DFT results

monoclinic Ge3SiO8 [C2], substitutional antimony impurity at the germanium site (SbGe) (site 2 of 2), 1/6 substitution; DFT-PBE; total spin moment per cell: 1 Bohr magnetons; maximum atom-resolved spin moment: 0.475 Bohr magnetons
rhombohedral Al7P2As5 [R3m], substitutional mercury impurity at the aluminum site (HgAl) (site 7 of 7), 1/28 substitution; AM05 (remark: doubtful: the moment doesn't fit the electron count, so bands are partly filled on this k-mesh); total spin moment per cell: 0.556 Bohr magnetons; maximum atom-resolved spin moment: 0.070 Bohr magnetons
trigonal BeZnO2 [P3m1], substitutional indium impurity at the zinc site (InZn) (site 2 of 3), doped with 11.1% indium; DFT (LDA) (remark: doubtful); total spin moment per cell: 0.101 Bohr magnetons; maximum atom-resolved spin moment: 0.016 Bohr magnetons
3C-silicon carbide, substitutional gallium impurity at the silicon site (GaSi), 1/27 substitution; HSE03 (remark: doubtful); total spin moment per cell: 0.250 Bohr magnetons; maximum atom-resolved spin moment: 0.023 Bohr magnetons
ZrVSe4 [Pc], neutral V interstitial, 24-atom cell; DFT-HSE06; total spin moment per cell: 9.031 Bohr magnetons; maximum atom-resolved spin moment: 1.874 Bohr magnetons
trigonal GaAlN2 [P3m1], neutral nitrogen monovacancy (VN) (site 6 of 6), 48 atoms per supercell; DFT-PBEsol (remark: doubtful); total spin moment per cell: 0.250 Bohr magnetons; maximum atom-resolved spin moment: 0.015 Bohr magnetons
rhombohedral NaLiTaNbO6 [R3], substitutional manganese impurity at the sodium site (MnNa), 1/4 substitution; DFT-PBE (remark: doubtful: the moment doesn't fit the electron count, so bands are partly filled on this k-mesh); total spin moment per cell: 5.249 Bohr magnetons; maximum atom-resolved spin moment: 4.055 Bohr magnetons
trigonal RuIrCo [P3m1], neutral iridium monovacancy (VIr), 27 atoms per supercell; DFT-r2SCAN (remark: doubtful); total spin moment per cell: 18.73 Bohr magnetons
MnTiO3 [R3c], Ni substituting for Mn, 1 in 8; DFT-PBEsol; total spin moment per cell: 3 Bohr magnetons; maximum atom-resolved spin moment: 4.143 Bohr magnetons
rhombohedral Y2ScAlO6 [R-3], neutral yttrium monovacancy (VY), 40 atoms per supercell; vdW-DF-cx; total spin moment per cell: 3 Bohr magnetons; maximum atom-resolved spin moment: 0.534 Bohr magnetons
monoclinic Si2GeN4 [P2_1/m], neutral nitrogen monovacancy (VN) (site 2 of 4), 28 atoms per supercell; WC (remark: doubtful); total spin moment per cell: 0.394 Bohr magnetons; maximum atom-resolved spin moment: 0.043 Bohr magnetons
trigonal In3GaSe4 [P3m1], substitutional phosphorus impurity at the selenium site (PSe) (site 1 of 4), 1/16 substitution; PBE+D3(BJ) (remark: doubtful: the moment doesn't fit the electron count, so bands are partly filled on this k-mesh); total spin moment per cell: 0.556 Bohr magnetons; maximum atom-resolved spin moment: 0.055 Bohr magnetons
GeI2 (germanium diiodide), neutral antisite iodine on the germanium sublattice (IGe) in a sheet, 36 atoms per supercell; DFT-PBE; total spin moment per cell: 3 Bohr magnetons; maximum atom-resolved spin moment: 0.680 Bohr magnetons
CaCdC2O6 [R-3], B substituting for C, 1 in 8; DFT-PBEsol; total spin moment per cell: 0.999 Bohr magnetons; maximum atom-resolved spin moment: 0.184 Bohr magnetons
Ta2O5 [Cmmm], neutral Ta vacancy, 28-atom cell; DFT-PBE (remark: doubtful: the moment doesn't fit the electron count, so bands are partly filled on this k-mesh); total spin moment per cell: 2.112 Bohr magnetons; maximum atom-resolved spin moment: 0.833 Bohr magnetons
tetragonal Mg2CdZnO4 [P4/mmm], neutral fluorine interstitial (F(i)), 32 atoms per supercell; PBE+D3(BJ) (remark: doubtful); total spin moment per cell: 0.333 Bohr magnetons; maximum atom-resolved spin moment: 0.121 Bohr magnetons
HfZrN2Cl2, Te substituting for Cl (next to 3 Hf and 3 N) in a sheet, 1 in 8; DFT-PBE; total spin moment per cell: 1 Bohr magnetons; maximum atom-resolved spin moment: 0.740 Bohr magnetons
hexagonal InAl2N3 [P6_3mc], neutral aluminum monovacancy (VAl) (site 1 of 2), 36 atoms per supercell; DFT-PBE (remark: doubtful: the moment doesn't fit the electron count, so bands are partly filled on this k-mesh); total spin moment per cell: 2.838 Bohr magnetons; maximum atom-resolved spin moment: 0.581 Bohr magnetons
C (carbon), substitutional phosphorus (PC) in a sheet, doped with 3.12% phosphorus; DFT-r2SCAN; total spin moment per cell: 1 Bohr magnetons; maximum atom-resolved spin moment: 0.077 Bohr magnetons
Li2CdMn3O8 [R-3m], neutral Li vacancy, 28-atom cell; LDA+U; total spin moment per cell: 17 Bohr magnetons; maximum atom-resolved spin moment: 3.133 Bohr magnetons
trigonal Ga5AlN6 [P31m], substitutional carbon impurity at the nitrogen site (CN) (site 3 of 3), doped with 5.56% carbon; mBJ; total spin moment per cell: 1 Bohr magnetons; maximum atom-resolved spin moment: 0.317 Bohr magnetons
hexagonal Mg2ZnO3 [P-6m2], substitutional copper impurity at the magnesium site (CuMg) (site 3 of 3), 1/16 substitution; AM05; total spin moment per cell: 1 Bohr magnetons; maximum atom-resolved spin moment: 0.567 Bohr magnetons
rhombohedral Sr5ZrTi4O15 [R-3m], neutral titanium monovacancy (VTi) (site 2 of 2), 25 atoms per supercell; PBE+U; total spin moment per cell: 4 Bohr magnetons; maximum atom-resolved spin moment: 0.543 Bohr magnetons
trigonal WMo2Te6 [P3m1], substitutional iron impurity at the molybdenum site (FeMo) (site 2 of 2), 1/8 substitution; DFT-PBE; total spin moment per cell: 2 Bohr magnetons; maximum atom-resolved spin moment: 2.201 Bohr magnetons